Simulation summary

| formula | space group | functional | maximum dynamically screened moment of a d shell in the paramagnetic state [μB] | largest instantaneous d-electron local moment [μB] | quasiparticle mass renormalization |
|---|---|---|---|---|---|
| Co3Pt4Cu | P4/mmm | PBEsol+DMFT | 1.499 | 1.891 | 3.145 |